DFT results

Crystal	Symmetry	Functional	Remark	Result
Ce2O5Ra2	Pbam	r2SCAN+U	-	nearest-neighbour bond length d(Ce–O) 2.23 Å; nearest-neighbour bond length d(Ra–O) 2.71 Å
BGeNb2	P63/mmc	r2SCAN	-	reflectivity at 450 nm 48 %; reflectivity at 550 nm 48 %; reflectivity at 633 nm 47 %; reflectivity at 650 nm 47 %
Co2Mg2PdSc5	P4/mbm	r2SCAN	-	Co quadrupolar coupling magnitude 56.1 MHz; max. NQR freq. (Co) 11.4 MHz; V_zz(Pd) -3.06 ×10²¹ V/m²; palladium electric field gradient (EFG) asymmetry parameter 0.00; Pd quadrupolar coupling magnitude 48.8 MHz; max. NQR freq. (Pd) 14.6 MHz
CdCs4Sb2	R-3m	r2SCAN+rVV10	-	Bader partial charge averaged over Cs sites 0.70 e; Bader partial charge averaged over Cd sites -0.16 e; Bader partial charge averaged over Sb sites -1.32 e
Zr8Pd3Au	P4/mmm	r2SCAN	-	theoretical band-gap energy 0.0 eV
P4N4F8	P21/c	r2SCAN+rVV10	-	conduction-band effective mass 0.60 mₑ
Al2OY4	I4/mmm	r2SCAN	-	D(E_F) 0.33 per eV per atom
N2Sn2Sr3	P21/m	r2SCAN+rVV10	-	average interband ε₂ between 800 and 2500 nm 2.1
Pd5Pt5Zr2	C2/m	r2SCAN	-	average volume of zirconium atoms by Bader partitioning 11.7 Å3; average volume of palladium atoms by Bader partitioning 15.4 Å3; average volume of platinum atoms by Bader partitioning 18.0 Å3
As3PrZn3	P63/mmc	HSE06	4f levels left out	theoretical smallest direct gap 1.17 eV
LiYCuIn	F-43m	r2SCAN	-	interband contribution to ε_2 at 0.5 eV 0.41; interband contribution to ε_2 at 0.75 eV 20; interband contribution to ε_2 at 1 eV 34; interband contribution to ε_2 at 1.25 eV 27; interband contribution to ε_2 at 1.5 eV 21; interband contribution to ε_2 at 2 eV 15
RhSnSb	P21/c	r2SCAN	-	4d-projected electron count per Rh site in the occupied bands 8.4; centroid of the occupied Rh 4d PDOS (E_F = 0) -2.62 eV; 5s-projected electron count per Sn site in the occupied bands 1.5; centroid of the occupied Sn 5s PDOS (E_F = 0) -7.00 eV; 5p-projected electron count per Sn site in the occupied bands 2.4; centroid of the occupied Sn 5p PDOS (E_F = 0) -3.05 eV
Ca2CuZn	P4/mmm	r2SCAN	-	formation energy per atom -0.1 eV/atom
Ga4Ir3Pd	P4/mmm	r2SCAN	-	product of resistivity and electron mean free path along the least favourable axis 16.1 ×10⁻¹⁶ Ω m²
Rh3In2Ga	Cmmm	r2SCAN	-	formation energy per atom -0.6 eV/atom
Cl7Li3Zr	Cm	r2SCAN+rVV10	-	Bader partial charge averaged over Li sites 0.90 e; Bader partial charge averaged over Zr sites 2.46 e; Bader partial charge averaged over Cl sites -0.74 e
AlBa5O11Pd2	Pnma	r2SCAN	-	5p-projected electron count per Ba site in the occupied bands 5.9; centroid of the occupied Ba 5p PDOS (E_F = 0) -10.91 eV; 4d-projected electron count per Pd site in the occupied bands 7.8; centroid of the occupied Pd 4d PDOS (E_F = 0) -4.11 eV; 3p-projected electron count per Al site in the occupied bands 0.8; centroid of the occupied Al 3p PDOS (E_F = 0) -3.06 eV
CuTi2Zn3	Pmm2	r2SCAN	-	bulk elastic modulus 121 GPa
AuBaBi2Rh	P21/m	r2SCAN+rVV10	-	Re ε_r at 633 nm wavelength -2.5; imaginary relative permittivity (2nk) at 633 nm 14
USi2	I41/amd	r2SCAN	-	plasma energy ħω_p 2.24 eV; r.m.s. Fermi speed 2.34 ×10⁵ m/s; figure of merit ρ_0λ 25.3 ×10⁻¹⁶ Ω m²; plasma frequency along the direction where it is lowest 2.05 eV; plasma frequency along the direction where it is highest 2.57 eV; product of bulk resistivity and mean free path (ρ_0λ) along the optimal axis 20.4 ×10⁻¹⁶ Ω m²
Ga4Sb2SeSn	I-42m	r2SCAN+rVV10	-	atomic volume 27 Å³ per atom
Cr2Se6Tl3Zr	C2/m	r2SCAN+rVV10	-	average volume of thallium atoms by Bader partitioning 29.2 Å3; average volume of chromium atoms by Bader partitioning 11.1 Å3; average volume of zirconium atoms by Bader partitioning 13.4 Å3; average volume of selenium atoms by Bader partitioning 28.1 Å3
AsNa2SbTe4	P2/m	r2SCAN+rVV10	-	energy spacing of the two uppermost valence bands 0.49 eV
Si3Y3Zn	Imm2	r2SCAN	-	volume dependence of the magnetic moment, ∂ln m/∂ln V -0.77; bulk modulus 89.9 GPa